Calculated properties

Rh-on-Rh(111) thermal ALD (dose order: Rh(COD)(acac), O₂, CH₃OH), doses: 10 Pa for 2 s then 100 Pa for 10 s then 100 Pa for 10 s, with 5 s purges, acac: acetylacetonate, cod: 1,5-cyclooctadiene by a mean-field microkinetic model on RPBE//rev-vdW-DF2 (worse than guessing on published processes) (remark: this model missed its lab check; the model has no sink for the precursor's carbon, so any that stays limits growth; etching; that may be false, as this functional puts deposition too far uphill; the outcome rests on a by-product's vapour pressure, which is very unsure; etching may be this functional's error) → net Rh growth per cycle (400 °C) -1.5 atoms/nm²